Task: estimate the r2SCAN result for interstitial Pd in Zr2BN [Cmcm] (remark: with one B atom pushed out of its site).
Answer: volume occupied by a single inserted Pd atom 22.7 Å^3

Q: What does r2SCAN give for a Pd interstitial defect in AlN?
A: The volume occupied by a single inserted Pd atom is 18.0 Å^3 and the change in total magnetic moment of the cell on adding one Pd atom is 0.00 μB.